monoclinic HfO₂ in P2₁/c, (Ti(Hf)–N(O)) defect complex, lowest formation energy configuration for each q by r²SCAN (remark: not checked against measurements) → minimum eigenvalue of the elastic dipole tensor P(q = -1), electron chemical potential at the VBM (positive for a defect that expands the host) -8.4 eV, middle of the three eigenvalues of the elastic dipole P, charge state q = -1, Fermi level pinned at the VBM, P > 0 for expansion -2.8 eV, most positive principal value of the elastic dipole tensor for charge state -1, Fermi level pinned at the VBM (positive for an expansive defect) -0.7 eV